DFT results

a Si dangling bond (backed by two Ge and one O) near the interface of HfO2/SiO2 on Si0.75Ge0.25(001) strained to Si, 0.4 Å into the Si0.75Ge0.25 from interface 4, the lower (001) face of Si0.75Ge0.25 against SiO2, total charge +1, reaction: Si-H + H on an anion → bare Si + H2 by HSE06 + transition-state theory with a kT/h prefactor (remark: one path at one site in one model; this method missed its lab check) -> decadic logarithm of the ZPVE-corrected rate constant of the reverse reaction in s⁻¹ at 125 °C 6.2, decadic logarithm of the ZPVE-corrected rate constant of the reverse reaction in s⁻¹ at 400 °C 9.2
Ge(100)-(2×1), with one OH and one H on each dimer, and every OH on the same side of the row, band of the Hf-N stretch of N bonded to two C and Hf (mixed with the skeletal bend at CH2 bonded to C and N; the 3rd highest in wavenumber of 3 such; one mode per cell) at the reacting site after the step O-H* + Hf(NEtMe)4 → O-Hf(NEtMe)3* + HNEtMe, 1.3 nm² cell by r2SCAN+rVV10 (remark: not checked against measurements; this method's intensities are noisy on Si and Ge, and weak ones by twofold or more; the product may have lower forms) -> integrated IR absorption intensity per cell, polarised along the surface normal 0.1 km/mol
ligand dissociation step Al(N(CH3)2)(C2H5)2_ads → Al(C2H5)2_ads + N(CH3)2_ads on the Al-terminated Al3Ta(110) slab by r2SCAN+rVV10//rev-vdW-DF2 (remark: this method puts whole depositions too far uphill) -> reaction energy with each species adsorbed separately 0.50 eV
rhombohedral perovskite LaAlO3, hydrogen interstitial (H_i), ground-state configuration in each charge state by r²SCAN (remark: rough, as the host's stress is far from linear; not checked against measurements) -> ΔV_rel (q = +1, EF = EV) 4.1 Å³, relaxation volume at charge +1, Fermi level at the bottom of the conduction band 3.2 Å³, linear strain dependence of the formation energy under in-plane biaxial tension on (001), defect charge +1, Fermi level pinned at the valence band edge -90 meV/%, strain sensitivity of the defect formation energy under [100] uniaxial tensile stress, signed minimum over orientations (q = +1, Fermi level at VBM) -53 meV/%, max ∂E_form/∂ε for [100] uniaxial stress, tension positive, maximum taken over orientations, charge state q = +1, εF = VBM 45 meV/%
hexagonal Ru (space group P6_3/mmc), platinum substitutional (Pt_Ru) by r²SCAN -> relaxation volume in a 216-site supercell 1.7 Å³, nearest defect atom–Ru distance 2.67 Å, Bader charge of the Pt defect atom -0.57 e
the reaction CH2CCHCCH2* → CH2CCHCCH* + H* on Mo(111) by harmonic transition-state theory on rev-vdW-DF2 (remark: this method missed its lab check on barriers) -> log10(kf/s⁻¹) at 200 °C 10.5, log10(kf/s⁻¹) at 300 °C 10.9, log10(kf/s⁻¹) at 400 °C 11.2, log10 of the reverse rate constant in s⁻¹ at 300 °C, per site at unit coverages 6.4
reaction SiClCH3* → SiCH3* + Cl* on Si-terminated ZrSi2(021) (axes c < a < b) by rev-vdW-DF2 (remark: not checked against measurements) -> reaction energy with each species adsorbed separately -0.75 eV
polar Pca2₁ phase of ZrO2 with 6.25 cat.% Sr and compensating vacancies on 3.12% of O sites, the Sr filling adjacent cation planes perpendicular to b in turn, variable-cell relaxation to zero stress, Zr30Sr2O62 supercell by r²SCAN -> average low-frequency dielectric constant at constant strain 26.3, clamped static relative permittivity along a (long axis) 23.8, static dielectric constant along b at fixed strain 26.7, static dielectric tensor component ε33 at fixed strain, with 3 along the polar axis c 28.3